First-principles data

[WC] trigonal BaCuSO6 [P312] (remark: doubtful: the smearing may have much effect on the result): density of states within about 0.2 eV of the Fermi level = 0.689 states/eV per atom, largest spin moment on one atom = 0.000 μB
[HSE06] rhombohedral EuCa6 intermetallic [R-3] (remark: doubtful: the average over energy may be far from the value at the Fermi level itself, and can even change the other way): density of states within about 0.2 eV of the Fermi level = 1.000 states/eV per atom
[WC] tetragonal Cs2RhBr5 (cesium rhodium bromide) [P4/mmm] (remark: doubtful): density of states within about 0.2 eV of the Fermi level = 1.218 states/eV per atom
[PBEsol] Mo2Cu3Ni3 [P-6m2], +1.2% shear strain between [0001] and [11-20]: density of states within about 0.2 eV of the Fermi level = 1.297 states/eV per atom, energy relative to the unstrained cell = 0.414 meV/atom, shear stress = 0.907 GPa
[PBEsol] Mn2SeTe [Pmmn] (remark: not the ground state): density of states within about 0.2 eV of the Fermi level = 0.655 states/eV per atom, spin polarisation near the Fermi level = -28.48 %, largest spin moment on one atom = 3.981 μB
[HSE06] tetragonal TaPd8 intermetallic [I4/mmm]: density of states within about 0.2 eV of the Fermi level = 0.385 states/eV per atom, shear modulus (Hill average) = 71.44 GPa, Young's modulus (Hill average) = 190.4 GPa, elastic constant C11 = 312.4 GPa, elastic constant C12 = 103.9 GPa, elastic constant C13 = 159.2 GPa
[LDA] delta-WN, uniaxial [0001] strain of +4.5%, laterally clamped: density of states within about 0.2 eV of the Fermi level = 0.538 states/eV per atom, mean Fermi velocity = 6.986 10⁵ m/s, energy relative to the unstrained cell = 41.81 meV/atom, uniaxial stress, positive in tension = 30.56 GPa
[r²SCAN] hexagonal MgIn2N (magnesium indium nitride) [P6_3/mmc] (remark: doubtful): density of states within about 0.2 eV of the Fermi level = 0.211 states/eV per atom
[PBEsol] orthorhombic BaIr intermetallic [Pnma]: density of states within about 0.2 eV of the Fermi level = 0.451 states/eV per atom, energy relative to the R-3m structure = 43.17 meV/atom
[r²SCAN] tetragonal Lu4FeMg3 intermetallic [P4/mmm], same cell size and shape as Lu4FeZn3: density of states within about 0.2 eV of the Fermi level = 0.735 states/eV per atom, shear modulus (Hill average) = 40.30 GPa, Young's modulus (Hill average) = 105.9 GPa, elastic constant C11 = 133.3 GPa, elastic constant C12 = 72.45 GPa, elastic constant C13 = 83.50 GPa
[r²SCAN] cubic Mn8N (manganese nitride) [Fm-3m] (remark: doubtful): density of states within about 0.2 eV of the Fermi level = 0.745 states/eV per atom, spin polarisation near the Fermi level = -36.52 %, elastic constant C11 = -79.45 GPa, elastic constant C12 = 155.2 GPa, elastic constant C44 = 89.78 GPa, largest spin moment on one atom = 4.269 μB
[LDA] orthorhombic CrRh3 intermetallic [Pmmn]: density of states within about 0.2 eV of the Fermi level = 1.062 states/eV per atom
[HISS] tetragonal Pd3FePt4 intermetallic [P4/mmm], same cell size and shape as Mn3FePt4: density of states within about 0.2 eV of the Fermi level = 0.447 states/eV per atom, spin polarisation near the Fermi level = -59.08 %, largest spin moment on one atom = 3.720 μB
[PBEsol] hexagonal MgTl2P2 (magnesium thallium phosphide) [P6_3/mmc]: density of states within about 0.2 eV of the Fermi level = 0.218 states/eV per atom, shear modulus (Hill average) = 21.79 GPa, Young's modulus (Hill average) = 57.27 GPa, elastic constant C11 = 87.22 GPa, elastic constant C12 = 32.52 GPa, elastic constant C13 = 30.18 GPa
[PBEsol] hexagonal ZrNiSi (zirconium nickel silicide) [P6_3mc]: density of states within about 0.2 eV of the Fermi level = 0.265 states/eV per atom
[PBEsol] orthorhombic CoGaAl2 intermetallic [Cmcm], (010) plane strained biaxially by -3%, remaining dimensions unchanged: density of states within about 0.2 eV of the Fermi level = 0.334 states/eV per atom, energy relative to the unstrained cell = 21.41 meV/atom, mean in-plane stress, positive in tension = -8.944 GPa